Simulation summary

With r²SCAN, we obtain for a neutral silicon vacancy (site 1 of 9) in Si3C [P3m1, No. 156] (36-site supercell) an average nearest-neighbor outward relaxation at the defect site of -0.456 Å and a maximum displacement of a host atom from its unrelaxed position of 0.469 Å.
With r²SCAN, we obtain for a neutral silicon-on-aluminum antisite in LaAlSi [I41md, No. 109] (30-site supercell) an average nearest-neighbor outward relaxation at the defect site of -0.026 Å and a maximum displacement of a host atom from its unrelaxed position of 0.057 Å.
With r²SCAN, we obtain for a neutral nitrogen vacancy (next to 1 Ga and 3 In) in GaInN2 [P3m1, No. 156] (36-site supercell) an average nearest-neighbor outward relaxation at the defect site of -0.081 Å and a maximum displacement of a host atom from its unrelaxed position of 0.164 Å.
Calculations on a neutral gallium vacancy in In2GaAs3 [I-4m2, No. 119] (30-site supercell) with PBEsol yield an average nearest-neighbor outward relaxation at the defect site of -0.259 Å and a maximum displacement of a host atom from its unrelaxed position of 0.273 Å.
With PBEsol, we obtain for a neutral oxygen vacancy in Li2CuO2 [Immm, No. 71] (25-site supercell) an average nearest-neighbor outward relaxation at the defect site of 0.054 Å and a maximum displacement of a host atom from its unrelaxed position of 0.224 Å.
Calculations on a neutral Pt-on-Mn antisite in L12 MnPt3 [Pm-3m] (32-atom cell) with PBE yield an average nearest-neighbor outward relaxation at the defect site of 0.023 Å and a maximum displacement of a host atom from its unrelaxed position of 0.023 Å.
Calculations on a neutral germanium vacancy in ZnGeNAs [P3m1, No. 156] (36-site supercell) with PBE yield an average nearest-neighbor outward relaxation at the defect site of 0.259 Å and a maximum displacement of a host atom from its unrelaxed position of 0.370 Å.
Calculations on a neutral nitrogen vacancy (site 2 of 2) in Ta6CN2 [P312, No. 149] (27-site supercell) with PBEsol yield an average nearest-neighbor outward relaxation at the defect site of 0.011 Å and a maximum displacement of a host atom from its unrelaxed position of 0.033 Å.
With r²SCAN, we obtain for a neutral scandium-on-gallium antisite in GaSc3O6 [R-3, No. 148] (40-site supercell) an average nearest-neighbor outward relaxation at the defect site of 0.072 Å and a maximum displacement of a host atom from its unrelaxed position of 0.083 Å.
With PBEsol, we obtain for a neutral Cu vacancy in Cu2GaAlO4 [P-3m1] (32-atom cell) an average nearest-neighbor outward relaxation at the defect site of 0.044 Å and a maximum displacement of a host atom from its unrelaxed position of 0.049 Å.
With r²SCAN, we obtain for a neutral gallium-on-zinc antisite in spinel ZnGa2O4 [Fd-3m, No. 227] (28-site supercell) an average nearest-neighbor outward relaxation at the defect site of -0.052 Å and a maximum displacement of a host atom from its unrelaxed position of 0.053 Å.
With PBEsol, we obtain for a neutral selenium vacancy in TiSe [P63/mmc, No. 194] (36-site supercell) an average nearest-neighbor outward relaxation at the defect site of 0.044 Å and a maximum displacement of a host atom from its unrelaxed position of 0.049 Å.